| Compound | Space group | Method | Result |
|---|---|---|---|
| Ge1 N1 O2 | Pm | r2SCAN+rVV10 | modulus of elasticity in shear 17.2 GPa; tensile modulus 42.2 GPa; ν 0.23; ρ_calc 3.48 g/cm^3; B 14.8 GPa; universal anisotropy index A^U 8.7 |
| Cs3CaGe2Br9 | P-3m1 | r2SCAN+rVV10 | minimum Ge–Br interatomic distance 2.75 Å; minimum Ca–Br interatomic distance 2.83 Å; minimum Cs–Br interatomic distance 3.93 Å |
| Hg1 O6 Te1 Ti1 | P-31c | r2SCAN meta-GGA | 5d orbital population per Hg atom (occupied states) 9.9; occupied Hg 5d band centre relative to the VBM -4.44 eV; 3d orbital population per Ti atom (occupied states) 1.9; occupied Ti 3d band centre relative to the VBM -3.25 eV; 5s orbital population per Te atom (occupied states) 0.7; occupied Te 5s band centre relative to the VBM -9.45 eV |
| CrNbO4 | Pbcn | r2SCAN+U | me* 3.20 m₀ |
| Cs1 O3 Y1 Zn1 | Cmcm | r2SCAN meta-GGA | minimum Zn–O interatomic distance 1.90 Å; minimum Y–O interatomic distance 2.30 Å; minimum Cs–O interatomic distance 3.16 Å |
| Ag1 Au1 In4 | P4/mmm | r2SCAN meta-GGA | DOS(EF) 0.32 per eV per atom |
| LaCuAs | P63/mmc | r2SCAN meta-GGA | volume per atom 21 Å³ per atom |
| C12H12Cl4N2O2U | P-1 | r2SCAN+rVV10 shifted to the HSE06 gap | refractive index in the long-wavelength limit 1.89; electronic dielectric constant 3.57; n at 589 nm 2.01; long-wavelength birefringence 0.470; optical birefringence at 589 nm 0.655; V-number 7.7 |